Computed values

Formula	System	Theory	Remark	Isotropic ²⁹Si hyperfine coupling a [MHz]	Axial ²⁹Si hyperfine coupling b (A∥ = a + 2b) [MHz]
diamond cubic Si	Mo(Si) center, charge -1, spin 1/2, about D2d symmetry, nucleus: Si with 4 Si at 2.35 to 2.36 Å, 3.87 Å from the atom with the most spin, mean of 4 alike	r2SCAN on HSE06 geometries	the isotropic part lacks core polarization	-39.1	-2.31